Calculations on Pb2(BO3)F (space group P63/m) (at 300 K) with r²SCAN yield a heat-capacity-weighted anharmonic linewidth-to-frequency ratio in percent of 6.1.
Calculations on CsMnGa2(PO4)3·2H2O (space group C2/c, #15) (at 300 K) with r²SCAN+U yield a heat-capacity-weighted anharmonic linewidth-to-frequency ratio in percent of 2.8.
With r²SCAN, we obtain for Ca(HSeO3)2·H2O (space group P-1, #2) (at 300 K) a heat-capacity-weighted anharmonic linewidth-to-frequency ratio in percent of 4.3.
With r²SCAN, we obtain for Rb2MoO3(SeO3) (space group Pnma, #62) (at 300 K) a heat-capacity-weighted anharmonic linewidth-to-frequency ratio in percent of 4.6.
Calculations on Ba2La(CO3)3F (space group P2_1/m, #11) (at 300 K) with r²SCAN yield a heat-capacity-weighted anharmonic linewidth-to-frequency ratio in percent of 3.2.
With r²SCAN, we obtain for Pb8Zn(BO3)6 (space group R-3, #148) (at 300 K) a heat-capacity-weighted anharmonic linewidth-to-frequency ratio in percent of 6.1.
With r²SCAN+U, we obtain for K2Co(H2P2O7)2·2H2O (space group P-1, #2) (at 300 K) a heat-capacity-weighted anharmonic linewidth-to-frequency ratio in percent of 4.4.
With r²SCAN, we obtain for Zn(OH)F (space group Pnma) (at 300 K) a heat-capacity-weighted anharmonic linewidth-to-frequency ratio in percent of 4.2.
Calculations on NaCaSiO3(OH) (space group P21) (at 300 K) with r²SCAN yield a heat-capacity-weighted anharmonic linewidth-to-frequency ratio in percent of 3.7.
Calculations on LaCrO4(OH) (space group P2_1/c, #14) (at 300 K) with r²SCAN yield a heat-capacity-weighted anharmonic linewidth-to-frequency ratio in percent of 3.6.
With r²SCAN, we obtain for SrGaGeH (space group P3m1, #156) (at 600 K) a heat-capacity-weighted anharmonic linewidth-to-frequency ratio in percent of 3.9.
Calculations on Ba2Mn(PO4)2 (space group P2_1/c, #14) (at 300 K) with r²SCAN+U yield a heat-capacity-weighted anharmonic linewidth-to-frequency ratio in percent of 4.9.
With r²SCAN, we obtain for Cs2LiNd(BO3)2 (space group Pbcm, #57) (at 300 K) a heat-capacity-weighted anharmonic linewidth-to-frequency ratio in percent of 3.5.
Calculations on Sr6(BP4O16)(PO4) (space group I-4c2) (at 300 K) with r²SCAN yield a heat-capacity-weighted anharmonic linewidth-to-frequency ratio in percent of 5.8.
Calculations on Ba3MgSi2O8 (space group P-3, #147) (at 300 K) with r²SCAN yield a heat-capacity-weighted anharmonic linewidth-to-frequency ratio in percent of 5.7.
With r²SCAN, we obtain for BaAlGeH (space group P3m1) (at 600 K) a heat-capacity-weighted anharmonic linewidth-to-frequency ratio in percent of 2.6.